AlIr3Y3 (Cmcm); DFT-r2SCAN; reflectance (450 nm) 44 %; reflectance (550 nm) 48 %; reflectance (633 nm) 56 %; reflectance (650 nm) 58 %
ZnNiTi4 (P4/mmm); DFT-r2SCAN; reflectance (450 nm) 48 %; reflectance (550 nm) 59 %; reflectance (633 nm) 58 %; reflectance (650 nm) 58 %
PtPd6Ba2Sb (C2/m); DFT-r2SCAN; reflectance (450 nm) 52 %; reflectance (550 nm) 52 %; reflectance (633 nm) 53 %; reflectance (650 nm) 53 %
CrWNb2 (P4/mmm); DFT-r2SCAN; reflectance (450 nm) 57 %; reflectance (550 nm) 55 %; reflectance (633 nm) 56 %; reflectance (650 nm) 56 %
IrNb2Ta (P42/mmc); DFT-r2SCAN; reflectance (450 nm) 64 %; reflectance (550 nm) 63 %; reflectance (633 nm) 64 %; reflectance (650 nm) 65 %
Ba2Li4GeSi (Pmm2); DFT-r2SCAN; reflectance (450 nm) 45 %; reflectance (550 nm) 44 %; reflectance (633 nm) 42 %; reflectance (650 nm) 42 %
Ca2FeRuB2 (P-4m2); r2SCAN+rVV10; reflectance (450 nm) 32 %; reflectance (550 nm) 36 %; reflectance (633 nm) 48 %; reflectance (650 nm) 48 %
Y3Co2In (P4/mmm); DFT-r2SCAN; reflectance (450 nm) 50 %; reflectance (550 nm) 49 %; reflectance (633 nm) 48 %; reflectance (650 nm) 49 %
Ni3La (R-3m); DFT-r2SCAN; reflectance (450 nm) 55 %; reflectance (550 nm) 58 %; reflectance (633 nm) 60 %; reflectance (650 nm) 60 %
VPd3 (Pm-3m); DFT-r2SCAN; reflectance (450 nm) 56 %; reflectance (550 nm) 59 %; reflectance (633 nm) 61 %; reflectance (650 nm) 61 %
PdNiMn6N2 (P4/mmm); DFT-r2SCAN; reflectance (450 nm) 44 %; reflectance (550 nm) 48 %; reflectance (633 nm) 49 %; reflectance (650 nm) 49 %
FeMn (P4/nmm); DFT-r2SCAN; reflectance (450 nm) 56 %; reflectance (550 nm) 58 %; reflectance (633 nm) 57 %; reflectance (650 nm) 57 %